{"compound": "NiIr₂Ge₄", "space_group": "C2/m, monoclinic", "system": "(001) surface plane, 11.1 Å thick film", "method": "PBEsol+DMFT", "computed E_gap [eV]": 0.00}
{"compound": "ReUB₄", "space_group": "Cmmm, orthorhombic", "system": "(010) surface plane, 9.3 Å thick film", "method": "rVV10+SOC", "computed E_gap [eV]": 0.00}
{"compound": "TaO2I", "space_group": "Cmcm", "system": "sheet, 2 layers", "method": "HSE12s", "computed E_gap [eV]": 1.54}
{"compound": "InRh₂Nb₂Sb", "space_group": "I4̄2d, tetragonal", "system": "(110) surface plane, 6.5 Å thick film", "method": "r²SCAN", "computed E_gap [eV]": 0.00}
{"compound": "AuTaHf", "space_group": "P4/nmm, tetragonal", "method": "r2SCAN+SOC", "computed E_gap [eV]": 0.00}
{"compound": "MgPSe₃", "space_group": "R3̄, rhombohedral", "system": "free-standing 2D crystal, 1 monolayer", "method": "HSE06+D3", "computed E_gap [eV]": 3.09}
{"compound": "Ni₂As", "space_group": "Fm3̄m, cubic", "system": "(111) surface plane, 12.5 Å thick film", "method": "r²SCAN", "computed E_gap [eV]": 0.00}
{"compound": "DyY3Ni2Ge6", "space_group": "P6/mmm", "method": "GGA-PBEsol", "computed E_gap [eV]": 0.00}
{"compound": "NiPd₂", "space_group": "Immm, orthorhombic", "system": "(001) surface plane, 12.2 Å thick film", "method": "HSE", "computed E_gap [eV]": 0.00}
{"compound": "V2Sn", "space_group": "I4/mmm", "system": "(100) surface, 4.8 Å film", "method": "HSE", "computed E_gap [eV]": 0.00}
{"compound": "SnSi8C", "space_group": "Cm", "system": "(010) surface, 7.4 Å film", "method": "HISS", "remark": "doubtful: the k-points may have missed a band edge, or a crossing of bands", "computed E_gap [eV]": 0.28}
{"compound": "TiIn₂FCl₄", "space_group": "P4/mmm, tetragonal", "method": "GGA-PBEsol", "computed E_gap [eV]": 0.00}